Simulation summary

SCAN run on orthorhombic AuGaAlSb3 [Imm2, #44] finished: DOS near EF (about ±0.2 eV) = 0.364 states/eV per atom
PBEsol run on tetragonal SrFeCO2 [P4/mmm, #123], uniaxial [001] strain of -4.5% finished: DOS near EF (about ±0.2 eV) = 0.341 states/eV per atom, spin polarization around the Fermi energy = -8.84 %, maximum spin magnetic moment on a single atom = 1.752 Bohr magnetons, tension-positive uniaxial stress = -21.66 GPa
PBE run on hexagonal Mn3Ir [P6_3/mmc, #194], biaxial ε∥ = +1.6%, (10-10) plane finished: DOS near EF (about ±0.2 eV) = 1.139 states/eV per atom, energy relative to the unstrained structure = 10.27 meV atom⁻¹, average in-plane normal stress (+ tensile, − compressive) = 8.581 GPa
r2SCAN+rVV10 run on hexagonal TaMoS2Se2 [P-6m2, #187] (remark: doubtful: the average over energy may be far from the value at the Fermi level itself, and can even change the other way) finished: DOS near EF (about ±0.2 eV) = 0.413 states/eV per atom
PBEsol run on orthorhombic Ru3Ir5 [Amm2, #38] (remark: doubtful: the k-mesh, or the interpolation on it, may be too coarse) finished: DOS near EF (about ±0.2 eV) = 0.945 states/eV per atom
r2SCAN+rVV10 run on trigonal Pt6GeSi2 [P31m, #157], biaxial ε∥ = +0.75%, (0001) plane finished: DOS near EF (about ±0.2 eV) = 0.164 states/eV per atom, energy relative to the unstrained structure = 0.916 meV atom⁻¹, average in-plane normal stress (+ tensile, − compressive) = 1.384 GPa
revTPSS run on cubic perovskite SrNbO3 (remark: doubtful) finished: DOS near EF (about ±0.2 eV) = 0.235 states/eV per atom
WC run on hexagonal dicobalt germanide, under an applied pressure of 5 GPa finished: DOS near EF (about ±0.2 eV) = 1.010 states/eV per atom